Simulation summary

When a pair made of the O self-interstitial and a Sn atom occupying a Si lattice site in α-quartz silicon(IV) oxide (charge +2, spin 1, about C1 symmetry, nucleus: O with 1 O at 1.22 Å and 1 Si at 1.92 Å, 1.22 Å from the atom with the most spin) is calculated with DD-PBE0 on HSE06 geometries, the isotropic part of the ¹⁷O hyperfine tensor is -54.3 MHz, the electron–nuclear dipolar coupling constant T for ¹⁷O (A∥ = A_iso + 2T) is 34.0 MHz, the ¹⁷O quadrupole coupling constant is -10.4 MHz and the spin density integrated over the atom's Voronoi cell is 0.700 electrons.
We ran LDA on r²SCAN+rVV10 geometries on an orthorhombic (Pca2_1) Hf₀.₅Zr₀.₅O₂(111) ferroelectric capacitor with Ru(0001) electrodes at zero bias (6 cation planes thick, ordered alloy, hcp Ru strained to fit the film, abrupt single-domain model, polarization counted from cubic fluorite, polarized from bottom to top, with one added O atom just above cation plane 1 from the bottom (by its place in the cubic fluorite), one per 45 Å², neutral cell) (remark: not checked against measurements; the defect is spread over several sites) and found that its formation energy of the added O (relative to O2 at 0 K, uncorrected) is -2.26 eV.
We ran DFT-PBEsol on perovskite SrTiO3 with 4 Ca for Sr in 8 formula units (one quasi-random cell, (001) film at 0% biaxial strain, space group Pm, pseudocubic axes a ≤ b) (remark: not checked against measurements; the perovskite cell's tilts and polarity may come from its cation order; for one orientation of the dopants; omits the quantum motion that keeps real SrTiO3 non-polar; includes local shifts around the defects) and found that its polar displacement parallel to a averaged over titanium sites is 0.131 Å, its average polar displacement of Ti along b is 0.055 Å and its average polar displacement of Ti along c is 0.000 Å.
We ran ωB97M-V//ωB97X-D3(BJ) on the gas-phase dissociative ionization e⁻ + Al(vinyl) → Al + C2H3⁺ + 2 e⁻ (remark: not checked against measurements) and found that its Eth (thermochemical, 0 K) is 11.94 eV.